Calculated properties

compound & system & functional & remark & result \\
\hline
a-InGaZnO$_4$ (6.9 OH/nm²) & surface Ga atom (bonded to 4 O, and to O of the adsorbate; 2.6 Å below the adsorbate-free surface's top heavy atom) beside intact adsorbed H2O, coverage 0.86 × 10¹⁴ cm⁻² & HSE06 ΔSCF on r²SCAN+rVV10 geometries & its lab check passed, but had no case like this; one small patch, and a learned potential made the glass; the surface is metastable, as it has a lower form & ΔE$_B$(Ga 2p3/2) relative to the substrate line 0.55 eV \\
GaN(0001), with three Cl for every four top Ga atoms & surface Ga atom (bonded to 3 N and Cl; 2.1 Å below the surface's top heavy atom; one of 12 alike) & r²SCAN ΔSCF on r²SCAN+rVV10 geometries & its lab check passed, but had no case like this; the slab has an unscreened polarization field; the slab's own field lowers the top's lines by roughly 0.2 eV against the substrate's & ΔE$_B$(Ga 2p3/2) relative to the substrate line 0.41 eV; ΔBE_initial(Ga 2p3/2) vs. substrate peak 0.24 eV \\
hydroxyl-terminated beta-Ga$_2$O$_3$ (010) surface carrying 5.8 OH/nm² at terminal sites and 5.8 OH/nm² at bridging sites & Ga atom (in C2H6Ga; bonded to 2 C, and to 2 O of the surface) of the adsorbed product of the step O-H* + GaMe3 → O-GaMe2* + CH4, coverage 0.73 × 10¹⁴ cm⁻² & PBEsol ΔSCF on r²SCAN+rVV10 geometries & its lab check passed, but had no case like this; the product may have lower forms & ΔE$_B$(Ga 2p3/2) relative to the substrate line -0.20 eV \\
(101) surface of α-cristobalite SiO$_2$ with a single-silanol density of 4.9 nm⁻² & Ga atom (in C6H19GaHfN3O2; bonded to 2 O, and to 2 O of the surface) of the adsorbed product of the step Ga-O-H* + Hf(NMe2)4 → Ga-O-Hf(NMe2)3* + HNMe2 (earlier: GaMe3 binds at O-H and loses Me as CH4, then H2O replaces the grafted group's Me with OH, releasing CH4 (twice)), coverage 0.61 × 10¹⁴ cm⁻² & r²SCAN ΔSCF on r²SCAN+rVV10 geometries & not checked against measurements; the product may have lower forms & chemical shift of the Ga 2p3/2 binding energy referenced to Ga bonded to 3 C in trimethylgallium (TMG) vapor 0.57 eV; initial-state part of the Ga 2p3/2 shift (relative to Ga bonded to 3 C in gaseous GaMe3) 0.72 eV; final-state (screening) part of the Ga 2p3/2 shift (relative to Ga bonded to 3 C in gaseous GaMe3) -0.15 eV \\
β-Si3N4(0001) with 6.0 NH2 and 6.0 NH per nm² & Ga atom (bonded to 3 C, and to N of the surface) of intact adsorbed GaMe3, coverage 0.67 per nm² & HSE06 ΔSCF on r²SCAN+rVV10 geometries & not checked against measurements & chemical shift of the Ga 2p3/2 binding energy referenced to Ga bonded to 3 C in trimethylgallium (TMG) vapor -3.13 eV \\
gaseous gallium monochloride (GaCl) & Ga atom (bonded to Cl), isolated, in vacuum & r²SCAN ΔSCF on r²SCAN+rVV10 geometries & its lab check passed, but lacked some of these elements & chemical shift of the Ga 2p3/2 binding energy referenced to Ga bonded to 3 C in trimethylgallium (TMG) vapor 2.24 eV; initial-state part of the Ga 2p3/2 shift (relative to Ga bonded to 3 C in gaseous GaMe3) 1.31 eV; final-state (screening) part of the Ga 2p3/2 shift (relative to Ga bonded to 3 C in gaseous GaMe3) 0.93 eV \\
bare GaAs(110) surface & surface Ga atom (bonded to 3 As, and to N of the adsorbate; 0.1 Å below the adsorbate-free surface's top heavy atom; one of 2 alike) beside the adsorbed product of the step Hf(NMe2)4 → Hf(NMe2)3* + NMe2*, coverage 0.74 × 10¹⁴ cm⁻² & HSE06 ΔSCF on r²SCAN+rVV10 geometries & its lab check passed, but had no case like this; the product may have lower forms & ΔE$_B$(Ga 2p3/2) relative to the substrate line -0.22 eV \\